DFT results

Q: What does GFN1-xTB (tight binding) give for VMo$_3$Se$_8$ (#25) (shear strain of +1.5% between the [001] and [010] directions) (remark: doubtful: it relaxed to a cell whose proportions differ from the given one's by over 8%)?
A: The density of states within about 0.4 eV of the Fermi level is 0.528 states/eV per atom, the energy relative to the unstrained cell is -0.050 meV/atom and the shear stress is -0.022 GPa.

Q: What does PBEsol give for Ta8CN7 (Pm) (+3% uniaxial strain along [100])?
A: The density of states within about 0.4 eV of the Fermi level is 0.307 states/eV per atom, the energy relative to the unstrained cell is 8.325 meV/atom and the uniaxial stress, positive in tension is 6.755 GPa.

Task: estimate the PBE+D3(BJ) result for Si$_8$C$_7$Ge (#6) (+1% biaxial strain in (001), no Poisson relaxation).
Answer: density of states within about 0.4 eV of the Fermi level 0.081 states/eV per atom

Task: estimate the r²SCAN result for Sn$_2$TiZrSe$_8$ (#10) (in the ZrTiSn$_2$S$_8$ lattice).
Answer: density of states within about 0.4 eV of the Fermi level 0.203 states/eV per atom

Task: estimate the LDA result for PdRu$_3$Li$_3$O$_8$ (#166) (in the Li$_3$Fe$_3$PdO$_8$ lattice).
Answer: density of states within about 0.4 eV of the Fermi level 0.459 states/eV per atom, spin polarisation near the Fermi level -40.37 % and largest spin moment on one atom 0.873 μB

Q: What does PBE give for TlTe (#140) (-2% (100) biaxial strain) (remark: doubtful)?
A: The density of states within about 0.4 eV of the Fermi level is 0.219 states/eV per atom and the energy relative to the unstrained cell is 3.838 meV/atom.

Task: estimate the PBEsol result for Al$_3$Ta$_2$C$_4$ (#194) (+2% biaxial strain in (11$\bar{2}$0), no Poisson relaxation).
Answer: density of states within about 0.4 eV of the Fermi level 0.147 states/eV per atom, energy relative to the unstrained cell 13.28 meV/atom and mean in-plane stress, positive in tension 9.381 GPa

Task: estimate the PBEsol result for NbW2Mo3C6 (P3m1) (+4.5% uniaxial strain along [11-20]).
Answer: density of states within about 0.4 eV of the Fermi level 0.294 states/eV per atom

Q: What does r²SCAN give for FeNiB (Cm)?
A: The density of states within about 0.4 eV of the Fermi level is 0.528 states/eV per atom, the spin polarisation near the Fermi level is -45.72 % and the largest spin moment on one atom is 2.603 μB.

Task: estimate the GFN1-xTB (tight binding) result for Nb$_3$WSe$_7$Te (#156).
Answer: density of states within about 0.4 eV of the Fermi level 0.843 states/eV per atom

Q: What does rev-vdW-DF2 give for AuF2 (Pbca)?
A: The density of states within about 0.4 eV of the Fermi level is 0.450 states/eV per atom.

Q: What does LDA give for In$_3$Ag$_{12}$Au (#47) (+0.8% [010] uniaxial strain)?
A: The density of states within about 0.4 eV of the Fermi level is 0.296 states/eV per atom.

Q: What does rSCAN give for Rh$_6$ScC$_2$Te$_2$ (#6)?
A: The density of states within about 0.4 eV of the Fermi level is 0.548 states/eV per atom.

Task: estimate the PBE result for Ge$_2$SbGaTe$_5$ (#156) (ordered P3m1 structure with 30% unlike-atom pairs).
Answer: density of states within about 0.4 eV of the Fermi level 0.348 states/eV per atom

Task: estimate the rVV10 result for Fe$_2$Sb (#129) (remark: not the ground state).
Answer: density of states within about 0.4 eV of the Fermi level 1.449 states/eV per atom and largest spin moment on one atom 2.121 μB

Q: What does r²SCAN give for HfZr5N6 (P2/m)?
A: The density of states within about 0.4 eV of the Fermi level is 0.305 states/eV per atom.

Task: estimate the PBEsol result for Hf$_3$Sn$_3$P$_5$N$_3$ (#174).
Answer: density of states within about 0.4 eV of the Fermi level 0.132 states/eV per atom

Q: What does AM05 give for La5Bi3 (P63/mcm) (remark: doubtful)?
A: The density of states within about 0.4 eV of the Fermi level is 1.034 states/eV per atom.

Task: estimate the PBE result for NiCo$_4$Si$_{10}$ (#12) (-1.2% [010] uniaxial strain).
Answer: density of states within about 0.4 eV of the Fermi level 0.288 states/eV per atom, energy relative to the unstrained cell 1.124 meV/atom and uniaxial stress, positive in tension -2.327 GPa

Q: What does PBEsol give for ZrTaWC3 (P-3m1) (-0.8% uniaxial strain along [1-100])?
A: The density of states within about 0.4 eV of the Fermi level is 0.325 states/eV per atom, the energy relative to the unstrained cell is 1.087 meV/atom and the uniaxial stress, positive in tension is -3.651 GPa.

Q: What does RPBE give for inverse trirutile WCr$_2$O$_6$ (#136) (spin polarization neglected)?
A: The density of states within about 0.4 eV of the Fermi level is 0.694 states/eV per atom.

Task: estimate the WC result for Ni$_3$La$_7$ (#186) (+2% (10$\bar{1}$0) biaxial strain).
Answer: density of states within about 0.4 eV of the Fermi level 1.173 states/eV per atom

Q: What does LDA give for Mo3VS2Te6 (Pmm2) (-1.5% biaxial strain in the (010) plane) (remark: doubtful)?
A: The density of states within about 0.4 eV of the Fermi level is 0.331 states/eV per atom.

Task: estimate the PBE result for AgAu (#227).
Answer: density of states within about 0.4 eV of the Fermi level 0.313 states/eV per atom and energy relative to the R-3m order -0.034 meV/atom